r2SCAN meta-GGA run on SiTeY₂ (I4₁/amd) (remark: doubtful) finished: 300 K lattice-scattering resistivity in the basal plane = 50.16 μΩ·cm, phonon-limited electrical resistivity ρc at 300 K = 39.22 μΩ·cm, electron-phonon mass enhancement parameter λ = 0.106, mean free path le of conduction electrons at 300 K = 20.43 nm
r2SCAN meta-GGA run on AgGaSrZn (R3m), fixed SrPdZnGa cell finished: 300 K lattice-scattering resistivity in the basal plane = 19.48 μΩ·cm, phonon-limited electrical resistivity ρc at 300 K = 88.62 μΩ·cm, electron-phonon mass enhancement parameter λ = 0.590, mean free path le of conduction electrons at 300 K = 5.903 nm
r2SCAN meta-GGA run on GaOSc₃ (P6₃/mmc) finished: 300 K lattice-scattering resistivity in the basal plane = 241.1 μΩ·cm, phonon-limited electrical resistivity ρc at 300 K = 60.43 μΩ·cm, electron-phonon mass enhancement parameter λ = 0.472, mean free path le of conduction electrons at 300 K = 1.763 nm
r2SCAN meta-GGA run on Ga₃Nb (I4/mmm) (remark: doubtful) finished: 300 K lattice-scattering resistivity in the basal plane = 24.58 μΩ·cm, phonon-limited electrical resistivity ρc at 300 K = 25.96 μΩ·cm, electron-phonon mass enhancement parameter λ = 0.112, mean free path le of conduction electrons at 300 K = 28.39 nm